Simulation summary

A neutral Ge-site vacancy (4-fold site) in cubic spinel trigermanium tetranitride (supercell of 28 atoms) was studied in HSE06@PBE, where its calculated HOMO-LUMO gap equals 1.280 eV. Se substituting for S (next to 3 Cd and 1 Hg) in Cd2Hg4S3Te3 (P3m1) (1 in 9) was studied in GGA-PBEsol, where its calculated HOMO-LUMO gap equals 0.000 eV. A neutral Hg vacancy (site 4 of 4) in Hg2ZnTe3 (P1) (24-atom cell) was studied in AM05, where its calculated HOMO-LUMO gap equals 0.000 eV. Within revPBE+D3(BJ), As2Te3 (C2/m) is found to have a calculated HOMO-LUMO gap of 0.165 eV. A neutral Ge-on-Si antisite defect in orthorhombic SiGe (Cmc2_1, orthorhombic) (32-atom supercell at +2.4% (10-10) epitaxial strain) was studied in PW91, where its calculated HOMO-LUMO gap equals 0.158 eV. A neutral I-site vacancy in cubic Ca3PI3 (Pm-3m, cubic) (supercell of 28 atoms) was studied in HSE, where its calculated HOMO-LUMO gap equals 1.125 eV, its total spin magnetic moment of the cell equals 1 μB and its highest spin magnetic moment among all atomic sites equals 0.054 μB. An As dopant on a S site in monoclinic BaAg2S2 (barium silver sulfide) (C2/m, monoclinic) (doped with 25% arsenic and biaxially strained by -3% in the (10-10) plane) was studied in PBE+D3(BJ), where its calculated HOMO-LUMO gap equals 0.000 eV. A neutral Ge-site vacancy (site 2 of 7) in triclinic Ge7Si3 (P1, triclinic) (supercell of 30 atoms) was studied in PBE0 (remark: doubtful: the moment doesn't fit the electron count, so bands are partly filled on this k-mesh), where its calculated HOMO-LUMO gap equals 0.000 eV, its total spin magnetic moment of the cell equals 1 μB and its highest spin magnetic moment among all atomic sites equals 0.134 μB. A neutral Te vacancy (6-fold site) in rhombohedral Sb2Te3 (R-3m) (35-atom cell) was studied in PBE+D3(BJ), where its calculated HOMO-LUMO gap equals 0.000 eV. A S dopant on an As site (site 2 of 3) in orthorhombic Ga3In3PAs5 (Pmm2, orthorhombic) (x_S = 10%) was studied in DFT-LDA, where its calculated HOMO-LUMO gap equals 0.000 eV. Within PBE+D3(BJ), a neutral Ca vacancy in antiperovskite Ca3SnO (Pm-3m) (35-atom cell) is found to have a calculated HOMO-LUMO gap of 0.000 eV. Cd2SeTe (P3m1) was studied in DFT-LDA, where its calculated HOMO-LUMO gap equals 0.000 eV.